We ran DFT (r2SCAN) on the Mo-Cl pair (Mo on Cu's site and Cl on Cu's site) in Cu (Fm-3m) (108-site supercell) (remark: this method missed its lab check on indium's pairs in Cu and Ag) and found that its E_b of the most stable configuration found (E_b > 0 for attraction) is 0.103 eV.